Simulation summary

Task: estimate the HSE06 result for a neutral Ag vacancy (V_Ag) (site 3 of 4) in Ag2In [P-6m2] (48-site supercell) (remark: doubtful).
Answer: average DOS within approximately ±0.4 eV of the Fermi level 0.219 states/eV per atom

Q: What does r2SCAN+D3(BJ) give for an isolated sheet of HfSn2S6 [P-31m] (2-layer)?
A: The cleaving energy is 0.30 J m⁻².

Q: What does r2SCAN+D3(BJ)-ATM give for BiSb3Se4Te2 [Cm]?
A: The electron effective mass is 0.13 m0.

Task: estimate the r2SCAN+rVV10 result for Se substituting for I in SbSI [C2/m] (1 in 12).
Answer: substitution energy 1.58 eV

Q: What does LDA give for the β-cristobalite-type GeO2(110) surface [I-42d] (7.2 Å thick)?
A: The E_vac − E_VBM is 8.20 eV.

Q: What does PBEsol give for a substitutional Re atom (Re_Co) in hcp Co [P6_3/mmc] (1 out of 36)?
A: The lattice constant a is 2.465 Å, the lattice parameter c is 3.968 Å, the mean distance between the dopant and its 12 nearest neighbours is 2.477 Å and the ΔV/V (per-atom volumes) is 0.506 %.

Task: estimate the TASK result for a Pb substitutional on Sc (Pb_Sc) in a sheet of Sc2Se3 (1 out of 14) (remark: doubtful).
Answer: E_vac − E_VBM 6.64 eV

Task: estimate the AM05 result for the (010) surface of Ti2WCu4Al [P21/m] (8.4 Å film) (remark: doubtful: it includes the strain energy of another functional's geometry).
Answer: surface formation energy 2.33 J m⁻²

Task: estimate the r²SCAN result for a neutral O vacancy (V_O) (site 2 of 4) in Ba2MnAs2O8 [P-1] (26-atom supercell, referenced to the pure elements).
Answer: formation energy 2.53 eV

Task: estimate the r²SCAN result for Li10CuAgO8 [C2/m] (remark: doubtful: two programs disagree under PBEsol).
Answer: electron effective mass 1.19 m0

Task: estimate the r²SCAN result for SrCaAuZn [Amm2].
Answer: average DOS within approximately ±0.2 eV of the Fermi level 0.632 states/eV per atom and mean Fermi velocity ⟨v_F⟩ 4.374 10⁵ m/s

Task: estimate the HSE06 result for TmAg2In [Fm-3m].
Answer: total magnetic moment per atom 0.42 Bohr magnetons per atom